Calculated properties

Crystal & Case & Functional & Remark & In 3d XPS binding energy shift vs. the mean over In atoms in the defect-free film [eV] \\
\hline
amorphous In2O3 & In atom (with a share of the trapped electrons; neighbours O at 2.13, 2.19, 2.28 and 2.61 Å; nearest metal In at 3.04 Å; 1.51 Å from the defect) at an O vacancy (charge 0; the missing O was bonded to 3 In; nearest metals In at 1.5 Å, In at 1.8 Å, In at 3.0 Å, In at 3.6 Å and In at 3.7 Å) & r²SCAN ΔSCF & not checked against measurements; a learned potential made the glass & -0.12 \\